Computed values

## Ge2Sb2Te5 in Cm, monoclinic, (010) surface, 9.0 Å thick film
GGA-PBEsol results
surface energy: 0.27 J/m2

## D022 NbPd3 in I4/mmm, tetragonal, (100) surface, 7.8 Å thick film
PET-MAD-S 1.6 (machine-learned potential) results
surface energy: 2.14 J/m2

## Ge2Se3Sn in Cm, monoclinic, (010) surface, 8.0 Å thick film
PET-OMat-S (machine-learned potential) results
surface energy: 0.18 J/m2

## AsNiRh in P4/nmm, tetragonal, (100) surface, 12.4 Å thick film
GGA-PBEsol results
surface energy: 1.78 J/m2

## Cu5Ni2 in C2/m, monoclinic, (100) surface, 8.2 Å thick film
MACE-MPA-0 (machine-learned potential) results
surface energy: 1.68 J/m2

## Cu2Ni in Immm, orthorhombic, (010) surface, 5.4 Å thick film
GGA-PBEsol results
remark: doubtful: it includes the strain energy of another functional's geometry
surface energy: 2.46 J/m2

## Ag3AsCa3P2 in P-62m, hexagonal, (10-10) surface, 6.0 Å thick film
PET-MAD-S 1.6 (machine-learned potential) results
surface energy: 1.09 J/m2

## chalcopyrite CuGaS2 in I-42d, (110) surface, 7.5 Å film
r²SCAN results
surface energy: 0.55 J/m2